Formula & Space group & System & Theory & Remark & Result & lab value \\
\hline
Ga$_7$P$_2$As$_5$ & Cm & substitutional Se impurity at the As site (Se$_\text{As}$) (site 3 of 5), substituted fraction x = 1/10 & PBEsol+D3 & - & computed largest energy gap near the Fermi level 0.651 eV; computed HOMO-LUMO gap 0.000 eV & - \\
Co2Pt2Cu & Imm2 & (110) surface, 4.3 Å film & EAM (force field) & - & surface energy γ 2.27 J/m2 & - \\
In$_5$Ga$_2$P$_4$As$_3$ & Cm & substitutional Pb impurity at the In site (Pb$_\text{In}$) (site 5 of 5), substituted fraction x = 1/10 & r2SCAN+SOC & - & computed largest energy gap near the Fermi level 0.263 eV; computed HOMO-LUMO gap 0.000 eV & - \\
ZrNb$_2$Mo & P4/mmm & (110) slab, thickness t = 4.6 Å & hybrid DFT (HSE06) & doubtful: it includes the strain energy of another functional's geometry & surface energy γ 2.13 J/m2 & - \\
MgCdZnSe$_3$ & Imm2 & - & r2SCAN+D3(BJ) & - & average electron effective mass 0.15 m_e & - \\
LaCu$_2$O$_4$ & I4$_1$/a & - & BLYP & doubtful: the run may have ended in a false, metastable or unconverged electronic or spin state & electronic density of states near the Fermi level (within about 0.4 eV) 0.420 states/eV per atom; highest spin magnetic moment among all atomic sites 0.000 μ_B & - \\
Pb$_5$S$_2$Se$_3$ & C2/m & neutral Pb monovacancy (V$_\text{Pb}$) (next to 3 S and 3 Se), 30-atom supercell & DFT (PBEsol) & - & computed largest energy gap near the Fermi level 0.448 eV; computed HOMO-LUMO gap 0.000 eV & - \\
LaPtAuAl$_2$ & P4/nmm & (100) slab, thickness t = 6.6 Å & hybrid DFT (HSE06) & - & work function 3.77 eV & - \\
C40 chromium disilicide & P6$_2$22 & substitutional vanadium impurity at the Si site, substituted fraction x = 1/18 & DFT (PBEsol) & doubtful & total spin moment per cell 0.437 μ_B; highest spin magnetic moment among all atomic sites 0.234 μ_B & - \\
Pb$_8$Se$_3$Te$_5$ & Pmm2 & neutral Se monovacancy (V$_\text{Se}$) (site 3 of 3), vs. pure elements, 32 atoms/cell & DFT (PBEsol) & - & E$_{form}$ 2.24 eV & - \\
β-Sr2SiO4 & P21/c & - & r2SCAN+D3(BJ) & - & ΔE$_f$ -3.36 eV atom⁻¹ & formation enthalpy -2329 kJ/mol (monoclinic) \\
TaMoN & R3m & - & r2SCAN+SOC & doubtful: it includes the strain energy of another functional's geometry & ΔE$_f$ -0.56 eV atom⁻¹ & - \\
NbWTe₄ & P3̄m1 & - & hybrid DFT (HSE06) & doubtful: a reported test of magnetic order or of stability may not show what is said of it & electronic density of states near the Fermi level (within about 0.4 eV) 0.374 states/eV per atom & - \\
Sr$_2$Ag$_2$ZrSe$_4$S & Cm & - & hybrid DFT (HSE06) & - & crystal density 5.529 g/cm³; mean nearest-neighbour (NN) spacing 2.734 angstrom; lattice constant a 13.44 angstrom; b-axis length 4.005 angstrom; unit cell dimension c 10.67 angstrom; lattice parameter β (conventional cell) 119.8 ° & - \\
MoW$_3$Au$_8$ & Imm2 & - & EAM (force field) & - & volume per atom 17.6 Å3/atom & - \\
LaRhNiSnSb & P4/nmm & (100) slab, thickness t = 6.6 Å & DFT (PBEsol) & doubtful & electronic density of states near the Fermi level (within about 0.2 eV) 0.812 states/eV per atom & - \\
Pt$_4$Ag & C2/m & (001) slab, thickness t = 12.0 Å & DFT (PBEsol) & - & electronic density of states near the Fermi level (within about 0.2 eV) 1.508 states/eV per atom & - \\
YSc$_7$ & Fm$\bar{3}$m & neutral Y monovacancy (V$_\text{Y}$), 32-atom supercell & OFR2 & - & electronic density of states near the Fermi level (within about 0.4 eV) 1.937 states/eV per atom & - \\
pentaniobium trisilicide & Fmmm & substitutional Cu impurity at the Si site (Cu$_\text{Si}$) (site 1 of 3), substituted fraction x = 1/12 & hybrid DFT (HSE06) & - & electronic density of states near the Fermi level (within about 0.4 eV) 0.273 states/eV per atom & - \\
YLuSc$_2$O$_6$ & R3 & neutral Y interstitial (Y$_\text{i}$), vs. pure elements, 40 atoms/cell & PET-MAD-S 1.6 (machine-learned potential) & - & E$_{form}$ 5.09 eV & - \\
Ga$_4$GeSb$_2$Te & I$\bar{4}$2m & substitutional Cd impurity at the Ga site (Cd$_\text{Ga}$), substituted fraction x = 1/16 & optB88-vdW & - & computed HOMO-LUMO gap 0.000 eV & - \\
SrCa$_3$Ag$_8$ & C2 & - & optPBE-vdW & - & electronic density of states near the Fermi level (within about 0.4 eV) 0.398 states/eV per atom & - \\
vanadium dioxide & - & thin film exposing the (110) face, about 13 Å thick, with selenium in place of the outermost oxygen & hybrid DFT (HSE06) & - & computed bandgap 0.00 eV & - \\
Cs$_2$GeSe$_4$ & P$\bar{1}$ & neutral Ge monovacancy (V$_\text{Ge}$), 28-atom supercell & DFT (r2SCAN) & - & average outward breathing displacement of the defect's nearest neighbours -0.600 angstrom; maximum host-atom displacement 2.040 angstrom & - \\
FePt$_3$ & P4/mmm & substitutional W impurity at the Fe site (W$_\text{Fe}$), substituted fraction x = 1/8 & DFT (PBEsol) & - & ΔE$_{sub}$ -0.64 eV & - \\
MnCrFe4Pt2Pd4 & P-1 & - & DFT (PBEsol) & - & volume per atom 13.5 Å3/atom & - \\
Hf$_3$Ge$_2$ & P4/mbm & substitutional Pt impurity at the Ge site (Pt$_\text{Ge}$), substituted fraction x = 1/12 & optB88-vdW & - & electronic density of states near the Fermi level (within about 0.4 eV) 0.714 states/eV per atom & - \\
kesterite CZTSe & - & substitutional In impurity at the Cu site (In$_\text{Cu}$) (site 1 of 2), substituted fraction x = 1/8 & optB88-vdW & - & computed HOMO-LUMO gap 0.000 eV & - \\
Fr$_3$OI & P6$_3$/mmc & - & DFT (r2SCAN) & - & lattice constant a 8.299 angstrom; unit cell dimension c 7.302 angstrom; crystal density 6.191 g/cm³; mean nearest-neighbour (NN) spacing 3.146 angstrom; shortest interatomic distance 2.895 angstrom & - \\
Ti$_3$Fe$_2$Ga & P4/mmm & (110) slab, thickness t = 8.2 Å & DFT-LDA & - & electronic density of states near the Fermi level (within about 0.2 eV) 0.685 states/eV per atom & - \\
Ir$_2$Co$_2$NiAl$_5$ & P2/m & - & PET-OMat-S (machine-learned potential) & - & bulk elastic modulus 188 GPa & - \\
strontium hexafluorogermanate & Fm$\bar{3}$m & (110) slab, thickness t = 5.9 Å & hybrid DFT (HSE06) & - & E$_{vac}$ − E$_{CBM}$ 2.56 eV & - \\